Computed values

crystal, method, remark, "d_min(Si–Ti), adsorbate Si to surface Ti [Å]", "d_min(I–Ti), adsorbate I to surface Ti [Å]", "d_min(I–Si), adsorbate I to surface Si [Å]", d(C–H) in the adsorbate [Å], d(C–Si) in the adsorbate [Å], longest Si–I bond in the adsorbed species [Å]
"SiI₃CH₃* on TiSi₂(131) (C54 phase, Si/Ti termination, cell with a < b < c)", rev-vdW-DF2, "an adsorbate has partly split; some starts fell apart, so it may be short-lived", 2.67, 2.77, 2.87, 1.10, 1.91, 3.08